Calculated properties

We ran DFT (PBEsol) on SnSi2Ge3 in Imm2, no. 44 and found that its bulk modulus is 71 GPa.